DFT results

α-cristobalite SiO2(101) with 4.9 single silanols per nm², band of the antisymmetric Si-O stretch of O bonded to two Si (one mode per cell) at the reacting site before the step O-SiMe3* + [AlMe2(OiPr)]2 → O-Al2Me3(OiPr)2* + SiMe4 (earlier: SiMe3(NMe2) binds at O-H and loses NMe2 as HNMe2), 1.6 nm² cell | r²SCAN+rVV10 (remark: such values missed their lab check in r2SCAN+rVV10) | ω_harm: 1085 1/cm | harmonic wavenumber with deuterium substituted for hydrogen: 1085 1/cm
hydroxylated (001) surface of monoclinic HfO₂ with 7.6 bridging OH groups per nm², band of the O-H stretch of hydrogen-bonded OH bonded to two Hf (the 2nd highest in wavenumber of 3 such; one mode per cell) at the reacting site before the step O-H* + (O)2HfCl2* → (O)3HfCl* + HCl (earlier: HfCl4 binds at O-H and loses Cl as HCl, then the grafted group loses Cl as HCl to another O-H; one surface proton had also moved), 1.1 nm² per periodic cell | rev-vdW-DF2 (remark: such values missed their lab check in r2SCAN+rVV10) | ω_harm: 3139 1/cm
clean (0001) surface of ruthenium, band of the symmetric stretch of H bonded to Ru and Si (mixed with the antisymmetric stretch of H bonded to Ru and Si; 2 modes per cell) at the reacting site before the step Cl* + SiH3* → SiH3Cl (earlier: SiH3Cl dissociates at its bond to Cl), 1.0 nm² per periodic cell | DFT (PBEsol) (remark: such values missed their lab check in r2SCAN+rVV10) | harmonic band position averaged over modes with intensities as weights: 1776 1/cm
otherwise hydrogen-covered silicon (110) face, band of the Si-O stretch of OH bonded to Si (mixed with the bend of OH bonded to Si; motion of the slab's own bonds; one mode per cell) at the reacting site after the step H2O(g) → OH* + H* (at two bonded surface atoms (bare Si and bare Si)), 1.3 nm² per periodic cell | DFT (PBEsol) (remark: the product may have lower forms) | ω_harm: 789 1/cm